DFT results

Calculations on Sc2Ge2O7 [C2/c] with PBE yield a Sc-site bond length averaged over the 5 nearest neighbours of 2.126 Å.
With PBEsol, we obtain for LiScZr2O6 [C2/m] a Sc-site bond length averaged over the 5 nearest neighbours of 2.122 Å.